First-principles data

| Crystal | Space group | System | Functional | Remark | Result |
|---|---|---|---|---|---|
| Li_ad on free-standing ML h-BN | - | - | rev-vdW-DF2 | not checked against measurements | binding energy of the free neutral atom to the sheet (positive if bound) 0.17 eV |
| wurtzite-structure ZnO with 25% of its cation sites occupied by Be | - | 0 GPa, one Zn36Be12O48 quasirandom supercell, spatially uniform +P to −P switching through P6_3/mmc | GGA-PBEsol | the same calculation in r2SCAN+rVV10 missed its lab check; real films switch at far lower fields | intrinsic coercive field from max. dE/dP along the path, forward switching 23.9 MV/cm; intrinsic Ec from the steepest slope of the path (backward) 25.2 MV/cm |
| Y3Al5O12 garnet | - | ruthenium incorporated on the aluminum sublattice, 16a site, CN = 6 (O), d_avg = 1.92 Å | HSE | - | zero-phonon energy for electron capture at a centre of charge +1 3.33 eV; Franck–Condon relaxation energy on electron trapping by the +1 charge state 0.91 eV; mean phonon energy ħω for electron capture at q = +1 83 meV; S (Huang–Rhys, lower bound) for e⁻ capture at q = +1 10.9; classical energy barrier to non-radiative electron capture by the defect in charge state +1 1.63 eV; photoluminescence peak energy for radiative recombination of a conduction-band electron with the defect in charge state +1 2.43 eV |
| interstitial H in amorphous In-Ga-Zn oxide (In:Ga:Zn = 2:2:1) | - | charge -1, with H bonded to Ga at 1.54 Å, and 2.35 Å from the nearest O | r²SCAN | a learned potential made the glass; this method's wavenumbers just missed their lab check | maximum harmonic vibrational wavenumber of H 2042 cm-1; net charge on H by Bader partitioning -0.40 e |
| an extra Ag atom in amorphous Ta40W35Si25 | - | relaxed from the largest voids, mean over sites | r²SCAN | not checked against measurements; a learned potential made the glass; the glass settled further at some sites | incorporation energy with respect to bulk Ag 1.96 eV |
| diamond cubic Si | Fd-3m | interstitial Fe next to interstitial H, charge 0, spin 3/2, about Cs symmetry, nucleus: Si with 4 Si at 2.36 to 2.39 Å and 1 Fe at 2.88 Å, 2.88 Å from the atom with the most spin, mean of 2 alike | PBEsol on HSE06 geometries | - | Voronoi atomic spin population ρ 0.011 electrons |
| OH-terminated α-cristobalite SiO2(101) with 4.9 single Si-OH groups per nm² | - | band of the Si-O stretch of OH bonded to Si (mixed with the motion of the slab's own bonds; the higher in wavenumber of 2 such; one mode per cell) at the reacting site after the step O-H* + Hf(MeCp)2Me(OMe) → O-Hf(MeCp)2(OMe)* + CH4, lateral cell size 1.6 nm² | r2SCAN+rVV10 | the product may have lower forms | avg. bond length (stretching bonds) 1.609 Å; Cartesian force constant of the bonded pair projected onto the bond axis 29.1 eV/Å²; relative weight of the specified vibration in the band 52 % |
| first intermediate in the aqueous cleavage of the Si-N bond of Si(NH2)2-NH in the ring Si(NH2)2NH(SiH2NH) (a cluster model of silicon nitride) by HF2⁻ | - | 3 further explicit waters, etchant at 1 mol/L, associative path; at this point: adduct | B3LYP-D4/C-PCM | - | Si–N distance to the leaving group 1.752 Å; interatomic distance between Si and F in the new bond 1.715 Å; bond angle between the newly attached and departing groups 95 deg |
| reaction IrH(PF3)4(g) + Al(CH3)3(g) → IrAl(s) + 4 PF3(g) + C2H6(g) + CH4(g) | - | - | CCSD(T) with measured sublimation enthalpies and rev-vdW-DF2's formation energy of the solid | - | reaction enthalpy ΔH at T = 298 K -0.35 eV |
| a-Si2N2O surface with 1.7 NH2 nm⁻², 3.4 OH nm⁻² and 3.4 NH nm⁻² | - | reaction O-H* + GeCl4 → O-GeCl3* + HCl, lateral cell area: 1.18 nm² | optB88-vdW//r2SCAN+rVV10 | not checked against measurements; its edge-sharing tetrahedra may be unusually reactive; one patch of a glass that a learned potential made; the slab has a lower form | ΔE, separated reactants → separated products -0.18 eV |
| gas-phase dissociative ionization e⁻ + AsCl2(NHMe) → AsCl(NHMe) + Cl⁺ + 2 e⁻ | - | - | B2GP-PLYP-D3(BJ)//ωB97X-D3(BJ) | not checked against measurements | 0 K thermochemical threshold energy 16.17 eV |
| hexagonal Al0.75Sc0.25N (layered, basal planes fixed flat) with site occupancies of 2.08% Mg (cation) and 2.08% O (anion) | - | stress-free, Al35Sc12MgN47O SQS supercell, one configuration | r2SCAN+rVV10 | not checked against measurements | cell length a 3.397 Å; unit-cell edge c 4.252 Å |